Computed values

Ag2NiPd2 (P2/m) by LDA (remark: doubtful: it includes the strain energy of another functional's geometry) -> mixing energy relative to Pd4Ni and Ag4Ni in the R-3m structure -12.94 meV/atom